First-principles data

intermetallic CaAg₄ (#87) was studied in DFT-r2SCAN, where its real dielectric function ε1(633 nm) equals -15 and its imaginary part of the dielectric constant at a wavelength of 633 nm equals 12. KPbGeBr₅ (#15) was studied in r2SCAN+rVV10, where its mean Bader basin volume V_Bader of K equals 22.6 Å3, its mean Bader basin volume V_Bader of Pb equals 25.6 Å3, its mean Bader basin volume V_Bader of Ge equals 20.6 Å3 and its mean Bader basin volume V_Bader of Br equals 39.9 Å3. the rubidium cadmium fluoride RbCd₂F₅ (#71) was studied in DFT-r2SCAN, where its mean Bader basin volume V_Bader of Rb equals 23.4 Å3, its mean Bader basin volume V_Bader of Cd equals 13.8 Å3 and its mean Bader basin volume V_Bader of F equals 13.9 Å3. Within r2SCAN+rVV10, the 121Sb Mössbauer spectrum of BaRhAuSb2 (P4/nmm) is found to have a site-averaged isomer shift δIS (rel. to InSb) of 0.67 mm/s.